Calculated properties

| crystal | symmetry | system | theory | result |
|---|---|---|---|---|
| AuNi<sub>3</sub>PtZn<sub>3</sub> | #115 | -1.6% biaxial strain in the (100) plane | PBE | energy difference ΔE with respect to the unstrained lattice 3.843 meV atom⁻¹; average in-plane stress (tensile positive) -2.929 GPa |
| ordered Sn<sub>0.5</sub>Ge<sub>0.5</sub>Te | #166 | -0.8% biaxial strain in the (0001) plane | r²SCAN | energy difference ΔE with respect to the unstrained lattice 1.079 meV atom⁻¹; average in-plane stress (tensile positive) -0.698 GPa |
| hcp Cd | P63/mmc | +2.25% uniaxial strain along [11-20], other dimensions held | PET-MAD-S 1.6 (machine-learned potential) | energy difference ΔE with respect to the unstrained lattice 2.434 meV atom⁻¹; uniaxial stress (tension positive) 1.544 GPa |
| O<sub>2</sub>PbSn | #99 | -1.5% biaxial strain in the (001) plane | PBE+D3(BJ) | energy difference ΔE with respect to the unstrained lattice 4.091 meV atom⁻¹; average in-plane stress (tensile positive) -2.250 GPa |